| formula | space group | theory | width of hyperbolic range [eV] | mean interband ε2 from 800 to 2500 nm |
|---|---|---|---|---|
| Ga5Zn2Mg | Immm, orthorhombic | r2SCAN | 0.00 | 99 |
| ordered MgIn0.2Ga0.8 | P4/mmm, tetragonal | r2SCAN | 0.00 | 26 |
| GaNi2Sc2 | Immm, orthorhombic | r2SCAN | 0.00 | 29 |
| Hf4Zr4In3 | Immm | r2SCAN | 0.00 | 35 |
| InPt2SrGe | P4/nmm, tetragonal | r2SCAN | 0.00 | 33 |
| GaRh4As | Pmc21, orthorhombic | r2SCAN | 0.00 | 48 |
| ZnMg2Ba | R3m, rhombohedral | r2SCAN | 0.00 | 36 |
| Sn3Mg6La2 | P-62m, hexagonal | r2SCAN | 0.00 | 25 |